We ran DFT (r2SCAN) on CeK2O6U (space group Fm-3m) and found that its K 3p PDOS per atom integrated over occupied states is 6.0, its occupied K 3p band center relative to the valence band maximum is -11.91 eV, its Ce 5d PDOS per atom integrated over occupied states is 1.4, its occupied Ce 5d band center relative to the valence band maximum is -2.55 eV, its Ce 4f PDOS per atom integrated over occupied states is 0.9 and its occupied Ce 4f band center relative to the valence band maximum is -1.18 eV.
We ran DFT (r2SCAN) on Ti3VAl2C2 (space group P3m1) and found that its Ti 3d PDOS per atom integrated over occupied states is 2.8, its occupied Ti 3d band center relative to the Fermi level is -2.27 eV, its V 3d PDOS per atom integrated over occupied states is 3.8, its occupied V 3d band center relative to the Fermi level is -2.33 eV, its Al 3p PDOS per atom integrated over occupied states is 2.3 and its occupied Al 3p band center relative to the Fermi level is -2.74 eV.
We ran DFT (r2SCAN) on Au3PdSr3 (space group C2/m) and found that its Pd 4d PDOS per atom integrated over occupied states is 9.7, its occupied Pd 4d band center relative to the Fermi level is -2.45 eV, its Au 5d PDOS per atom integrated over occupied states is 9.8 and its occupied Au 5d band center relative to the Fermi level is -4.62 eV.
When YAm4O9 (space group Imm2) is calculated with DFT (r2SCAN), the O 2p PDOS per atom integrated over occupied states is 4.7 and the occupied O 2p band center relative to the Fermi level is -3.54 eV.
We ran DFT (r2SCAN) on EuZnB5O10 (space group P21/c) and found that its Eu 5d PDOS per atom integrated over occupied states is 1.1, its occupied Eu 5d band center relative to the valence band maximum is -3.14 eV, its Eu 4f PDOS per atom integrated over occupied states is 6.2, its occupied Eu 4f band center relative to the valence band maximum is -0.89 eV, its Zn 3d PDOS per atom integrated over occupied states is 10 and its occupied Zn 3d band center relative to the valence band maximum is -4.08 eV.
When Se2SnTe3Y6 (space group C2/m) is calculated with r²SCAN+rVV10, the Y 4d PDOS per atom integrated over occupied states is 2.1, the occupied Y 4d band center relative to the Fermi level is -3.32 eV, the Sn 5s PDOS per atom integrated over occupied states is 1.3, the occupied Sn 5s band center relative to the Fermi level is -7.93 eV, the Sn 5p PDOS per atom integrated over occupied states is 3.2 and the occupied Sn 5p band center relative to the Fermi level is -2.17 eV.
We ran r²SCAN+rVV10 on MnSTe (space group P2/m) and found that its S 3p PDOS per atom integrated over occupied states is 4.7 and its occupied S 3p band center relative to the Fermi level is -3.63 eV.
We ran DFT (r2SCAN) on Fe2Ge2Tb (space group I4/mmm) and found that its Tb 5d PDOS per atom integrated over occupied states is 2.3, its occupied Tb 5d band center relative to the Fermi level is -2.77 eV, its Fe 3d PDOS per atom integrated over occupied states is 6.7, its occupied Fe 3d band center relative to the Fermi level is -2.75 eV, its Ge 4s PDOS per atom integrated over occupied states is 1.4 and its occupied Ge 4s band center relative to the Fermi level is -9.39 eV.
We ran r²SCAN+rVV10 on C24H38N8O8 (space group P-1) and found that its C 2p PDOS per atom integrated over occupied states is 2.7, its occupied C 2p band center relative to the valence band maximum is -5.27 eV, its H 1s PDOS per atom integrated over occupied states is 0.6, its occupied H 1s band center relative to the valence band maximum is -6.43 eV, its O 2p PDOS per atom integrated over occupied states is 4.9 and its occupied O 2p band center relative to the valence band maximum is -3.78 eV.
We ran r²SCAN+rVV10 on La6PtS2Se3 (space group C2/m) and found that its Se 4p PDOS per atom integrated over occupied states is 4.5, its occupied Se 4p band center relative to the Fermi level is -4.22 eV, its S 3p PDOS per atom integrated over occupied states is 4.5 and its occupied S 3p band center relative to the Fermi level is -4.62 eV.
We ran r²SCAN+rVV10 on C15H18N2O (space group P-1) and found that its N 2p PDOS per atom integrated over occupied states is 3.7 and its occupied N 2p band center relative to the valence band maximum is -5.09 eV.
We ran DFT (r2SCAN) on Nb5Al2Sb (space group I4/mcm) and found that its Nb 4d PDOS per atom integrated over occupied states is 4.3, its occupied Nb 4d band center relative to the Fermi level is -2.08 eV, its Al 3p PDOS per atom integrated over occupied states is 2.2, its occupied Al 3p band center relative to the Fermi level is -2.76 eV, its Sb 5s PDOS per atom integrated over occupied states is 1.3 and its occupied Sb 5s band center relative to the Fermi level is -10.82 eV.
We ran DFT (r2SCAN) on La3Ni3Al (space group Cmcm) and found that its La 5d PDOS per atom integrated over occupied states is 2.4, its occupied La 5d band center relative to the Fermi level is -1.89 eV, its La 4f PDOS per atom integrated over occupied states is 0.2, its occupied La 4f band center relative to the Fermi level is -1.53 eV, its Ni 3d PDOS per atom integrated over occupied states is 8.9 and its occupied Ni 3d band center relative to the Fermi level is -1.85 eV.
We ran DFT (r2SCAN) on LaZn2Sb2 (space group Cmcm) and found that its Sb 5s PDOS per atom integrated over occupied states is 1.6, its occupied Sb 5s band center relative to the Fermi level is -9.49 eV, its Sb 5p PDOS per atom integrated over occupied states is 3.7 and its occupied Sb 5p band center relative to the Fermi level is -2.92 eV.
We ran r²SCAN+rVV10 on La5Al2Te2 (space group Cmce) and found that its Te 5s PDOS per atom integrated over occupied states is 1.6, its occupied Te 5s band center relative to the Fermi level is -11.97 eV, its Te 5p PDOS per atom integrated over occupied states is 4.4 and its occupied Te 5p band center relative to the Fermi level is -3.76 eV.
We ran r²SCAN+rVV10 on Tl2CeCu2Se4 (space group C2/m) and found that its Tl 6s PDOS per atom integrated over occupied states is 1.9, its occupied Tl 6s band center relative to the valence band maximum is -5.00 eV, its Tl 6p PDOS per atom integrated over occupied states is 1.0, its Ce 5d PDOS per atom integrated over occupied states is 2.2, its Ce 4f PDOS per atom integrated over occupied states is 1.1 and its occupied Ce 4f band center relative to the valence band maximum is -1.08 eV.
We ran r²SCAN+rVV10 on C20H28N2O4 (space group P-1) and found that its C 2p PDOS per atom integrated over occupied states is 2.8, its occupied C 2p band center relative to the valence band maximum is -4.91 eV, its H 1s PDOS per atom integrated over occupied states is 0.6, its occupied H 1s band center relative to the valence band maximum is -5.87 eV, its O 2p PDOS per atom integrated over occupied states is 4.7 and its occupied O 2p band center relative to the valence band maximum is -2.77 eV.
We ran DFT (r2SCAN) on GaPd4Sc3 (space group P4/mmm) and found that its Sc 3d PDOS per atom integrated over occupied states is 1.7, its occupied Sc 3d band center relative to the Fermi level is -2.64 eV, its Pd 4d PDOS per atom integrated over occupied states is 9.3, its occupied Pd 4d band center relative to the Fermi level is -3.70 eV, its Ga 4s PDOS per atom integrated over occupied states is 1.3 and its occupied Ga 4s band center relative to the Fermi level is -6.78 eV.
When AsNiSc (space group Pnma) is calculated with DFT (r2SCAN), the As 4p PDOS per atom integrated over occupied states is 4.0 and the occupied As 4p band center relative to the Fermi level is -4.59 eV.
We ran r²SCAN+U+rVV10 on LiFe2Br8 (space group P-1) and found that its Fe 3d PDOS per atom integrated over occupied states is 6.0, its occupied Fe 3d band center relative to the valence band maximum is -5.41 eV, its Br 4p PDOS per atom integrated over occupied states is 5.4 and its occupied Br 4p band center relative to the valence band maximum is -1.54 eV.
We ran r²SCAN+U on KW3Cl9 (space group P-31m) and found that its K 3p PDOS per atom integrated over occupied states is 6.0, its occupied K 3p band center relative to the valence band maximum is -12.65 eV, its W 5d PDOS per atom integrated over occupied states is 4.5, its occupied W 5d band center relative to the valence band maximum is -2.89 eV, its Cl 3p PDOS per atom integrated over occupied states is 5.4 and its occupied Cl 3p band center relative to the valence band maximum is -2.97 eV.
We ran DFT (r2SCAN) on Co3Ge2Mn (space group P-3m1) and found that its Mn 3d PDOS per atom integrated over occupied states is 5.8, its occupied Mn 3d band center relative to the Fermi level is -2.57 eV, its Co 3d PDOS per atom integrated over occupied states is 8.0, its occupied Co 3d band center relative to the Fermi level is -2.11 eV, its Ge 4s PDOS per atom integrated over occupied states is 1.4 and its occupied Ge 4s band center relative to the Fermi level is -9.98 eV.
When ScNb2C3 (space group Pnma) is calculated with DFT (r2SCAN), the Sc 3d PDOS per atom integrated over occupied states is 1.9, the Nb 4d PDOS per atom integrated over occupied states is 3.8, the C 2p PDOS per atom integrated over occupied states is 3.3 and the occupied C 2p band center relative to the Fermi level is -3.53 eV.
When CuInRu2Sc4 (space group R-3m) is calculated with DFT (r2SCAN), the In 5s PDOS per atom integrated over occupied states is 1.2, the occupied In 5s band center relative to the Fermi level is -6.41 eV, the In 5p PDOS per atom integrated over occupied states is 2.7 and the occupied In 5p band center relative to the Fermi level is -2.46 eV.